With RPBE//r2SCAN+rVV10, we obtain for the reaction O-InMe2* + MeNH2 → O-InMe(NHMe)* + CH4 (co-reactant's ligand exchange; following O-H* + InMe3 → O-InMe2* + CH4; the grafted In is bonded to one O and one OH of the surface) on α-cristobalite SiO2(101) with 4.9 single silanols per nm² (1.63 nm² cell) (remark: not checked against measurements) a reaction energy from separated reactants to separated products at the most favorable site found of -0.42 eV. With one-shot HSE06 on r2SCAN+rVV10 orbitals and geometries, we obtain for a free-standing HfO2 slab (parent phase: monoclinic P21/c, orientation: (001), cation layers: 6) (2×1 cell, bare, doped with 1 N for O and 1 F for O per 53 Å² cell, dopants in the outermost cation layer) (remark: the same calculation in r2SCAN+rVV10 missed its lab check) a dopant segregation energy with respect to the film centre (negative if favourable) of -0.965 eV per N.